We ran r²SCAN on ZrTiSi2 (P21/m) and found that its V/N is 16.3 Å^3/atom. We ran PET-MAD-S 1.6 (machine-learned potential) on CdHg3Te4 (P-43m) and found that its V/N is 35.5 Å^3/atom. We ran r²SCAN on chalcopyrite silver indium selenide and found that its unit-cell parameter a is 6.151 angstrom and its unit cell dimension c is 11.87 angstrom. In the lab, it shows a = 6.102, c = 11.69 Å (chalcopyrite, 298 K). We ran PET-OMAD-S (machine-learned potential) on the Bi_As defect (7-fold site) in zirconium diarsenide (Pnma) (site fraction 1/16) and found that its energy of substitution is 1.24 eV.